Simulation summary

[HSE] H interstitial in amorphous InGaZnO4 (cooling rate 270 K/ps), average over 3 sites with 1 Ga around the site (remark: a learned potential made the glass; not checked against measurements; in r2SCAN it would probably ionise first at some sites): lowest elementary-step migration energy of metal-bound H to another metal, charge -1 = 0.69 eV
[HSE06 on r2SCAN+rVV10 geometries] freestanding (110)-oriented ZrO2 thin film 8 cation layers thick, cut from the ferroelectric orthorhombic Pca2_1 phase, bulk P along [001], NH-substituted surfaces (3 O replaced per 37 Å² on each) (remark: not checked against measurements; sensitive to the arrangement of H): magnitude of the vacuum-level offset between the two faces = 0.53 eV, change in ionization potential relative to the bare film (from the bulk VBM, averaged over both surfaces) = -0.29 eV
[r²SCAN] Ti in No. 194, substitutional Zr solute on the Ti site at the (0001) deformation fault (I2) (remark: this method missed its lab check): change in fault energy per 1% of sites, estimated for a dilute random solid solution = -3.8 mJ/m²
[HSE06 on r2SCAN+rVV10 geometries] ML MoS2/ML Ga2S3 vdW heterostructure (Ga2S3 in the polar α-In2Se3 phase), commensurate 2×2/√3×√3 heterobilayer, twist angle 30°, strain applied to the polar layer, whose dipole points away from MoS2 on its 6-fold coordinated face (remark: not checked against measurements): valence band maximum relative to the vacuum above (at K in the supercell's folded zone) = -6.387 eV, projected weight of the highest-energy valence band state on layer 1 from the bottom = 0.00 %, projected weight of the highest-energy valence band state on layer 2 from the bottom = 100 %, conduction-band minimum (CBM) at Γ in the folded zone, measured from the upper vacuum level = -5.019 eV, layer-resolved CBM weight (layer 1, numbered bottom to top) = 98 %, layer-resolved CBM weight (layer 2, numbered bottom to top) = 2 %
[r2SCAN molecular dynamics] bare Mo(110), one impact of a neutral 5 eV Cl atom, incident along the normal, aimed at a point 0.1 Å from the highest Mo atom, on a line that passes 0.10 Å from Mo at the top and 1.47 Å from Mo 2.1 Å below the top, slab at 0 K (remark: one trajectory, not a mean): peak depth of the impinging Cl relative to the slab's highest atom (negative on the vacuum side) = -1.66 Å, minimum projectile–Mo distance along the trajectory = 1.68 Å, energy of the most energetic Mo recoil in the target = 4.75 eV
[r2SCAN+rVV10] Si(100)-(2×1) with one Si–NH2 and one Si–H per dimer and all Si–NH2 sites along the same edge of the row, inhibitor layer of butanethiol (bound by BuSH + NH2* → C4H9S* + NH3), supercell area 1.18 nm², surface density 0.8 molecules per nm² (remark: this layer may not form): vacuum-aligned highest occupied level of the slab = -4.51 eV, slab CBM vs. vacuum = -2.94 eV
[RPBE ΔSCF on r2SCAN+rVV10 geometries] adsorbate-free Rh (111) facet, surface Rh atom (bonded to 9 Rh, and to P of the adsorbate; 0.2 Å above the adsorbate-free surface's top heavy atom) beside intact adsorbed PH3, adsorption density 1.01 nm⁻² (remark: its lab check passed, but had no case like this; at best metastable, as a reacted form is lower): Rh 3d5/2 core-level binding energy relative to E_F (calibrated against one experimental peak) = 307.27 eV, rhodium 3d5/2 core-electron binding energy shift (ΔCEBE) from the same level in the substrate = 0.05 eV
[B2GP-PLYP-D3(BJ)//ωB97X-D3(BJ)] gaseous Bi(NMe2)2, name: bis(dimethylamido)bismuth (remark: not checked against measurements): ionisation energy (vertical) = 6.33 eV, AIE = 5.99 eV, electron affinity (vertical) = 0.83 eV, adiabatic electron affinity (AEA) = 1.25 eV, vertical photodetachment energy of the anion = 1.42 eV